Crystal; Space group; System; Functional; Remark; Result
clean Si(111)-2×2 with adatoms; -; "reaction SiHCl3(g) → SiCl3* + H* (dissociative adsorption; SiCl3 goes to the Si rest atom and H to the Si adatom) at an adatom and the nearest rest atom (bare Si and bare Si), 1.54 nm² cell"; r2SCAN+rVV10; its k-points omit Γ, so the gap may be too wide; "highest occupied level of the slab (before the step, relative to vacuum) -5.12 eV; lowest unoccupied level of the slab (before the step, relative to vacuum) -4.34 eV"
Mo(CO)₂ adsorbed on the Mo (110) facet; -; -; rev-vdW-DF2; -; "net Bader charge on the adsorbate -1.83 e; work function change on adsorption (one adsorbate per 1.12 nm²) -0.12 eV; highest harmonic wavenumber of the adsorbate 1153 cm-1"
InGaZnO₄ quenched into the amorphous state at 3 K ps⁻¹; -; "Ga atom (bonded to 4 O; 3.62 Å from the defect) at an O vacancy holding one H (charge +1; as H on metal; the missing O was bonded to 3 In; nearest metals In at 1.9 Å, In at 2.2 Å, In at 2.3 Å, Ga at 2.9 Å and Ga at 3.5 Å)"; DFT (r2SCAN); "such values missed their lab check; a learned potential made the glass; the sign means little, as η is near 1"; "quadrupole coupling C_Q of ⁷¹Ga -21.9 MHz; field-gradient asymmetry η 0.92"
aqueous reaction CH3C(O)OOH + H14OSi9 (SMILES O[Si]12[SiH2][SiH]3[SiH2][SiH]([SiH2][SiH]1[SiH2]3)[SiH2]2) → CH3COOH + H14O2Si9 (SMILES O[Si]12O[SiH2][SiH]3[SiH2][SiH]([SiH2][SiH]1[SiH2]3)[SiH2]2); -; undissociated molecules at 1 mol/L in pure water, no explicit solvent; ωB97M-V/SMD//B3LYP-D4; checked against only a few measurements; "Gibbs energy of reaction at 25 °C -511.5 kJ/mol; electronic energy of reaction -519.5 kJ/mol"
unsupported (010) nanosheet comprising 6 cationic layers of orthorhombic Pca21-Hf₀.₅Zr₀.₅O₂; -; polar axis c, Hf and Zr in alternate planes, with 1 HF taken up on each face per 27 Å² cell; r2SCAN+rVV10; not checked against measurements; "mean bond length of OH bound to 2 cations (at the surface) 2.10 Å; mean Bader charge of OH bound to 2 cations (at the surface) -0.64 e"
3C-carborundum; F4̄3m; F interstitial defect, charge -1, no free-carrier scattering; r2SCAN + T-matrix and Boltzmann transport; "this method missed its lab check on dopants that give free carriers; the defect's scattering is probably a little low; may not be converged in the phonon mesh"; "lattice thermal conductivity at 300 K (1e17 defects/cm³) 505 W/(m K); lattice thermal conductivity at 300 K (1e18 defects/cm³) 500 W/(m K); lattice thermal conductivity at 300 K (1e19 defects/cm³) 461 W/(m K); lattice thermal conductivity at 300 K (1e20 defects/cm³) 314 W/(m K); lattice thermal conductivity at 300 K (1e21 defects/cm³) 147 W/(m K)"
F/NH-terminated a-Si₃N₄ (4.3 F/nm², 4.3 NH/nm²); -; "etch step (*N)SiF3 + HF(g) + NH3(g) → *NH + NH3(g) + SiF4(g) (HF breaking the last Si-N back bond, with NH3 as the proton's relay; once the site has reacted with 2 HF), at the Si that starts bonded to F at 1.57, F at 1.58, F at 1.58 and N at 1.67 Å, whose 1.67 Å bond breaks, 1.16 nm² cell"; transition-state theory on rev-vdW-DF2//r2SCAN+rVV10; "r2SCAN+rVV10 missed its lab check on barriers; its edge-sharing tetrahedra may be unusually reactive; one patch of a glass that a learned potential made; one site of one small amorphous model; the products lie above the transition state; the surface is metastable, as it has a lower form"; "log10 of the rate constant of crossing the barrier in s⁻¹ (from the adsorbed state, 25 °C) 0.9; log10 of the rate constant of crossing the barrier in s⁻¹ (from the adsorbed state, 250 °C) 5.2; log10 of the rate constant of crossing the barrier in s⁻¹ (from the adsorbed state, 600 °C) 7.5"
Yb-for-Ga substitution at the (101̄0) 180° domain wall of wurtzite-structure GaN; -; the zigzag inversion boundary IDB*, charge 0, one defect per 99 Å² of wall; r2SCAN+rVV10; not checked against measurements; "binding energy to the wall (positive if they attract) 0.112 eV; size of its energy difference between the two domains 0.000 eV"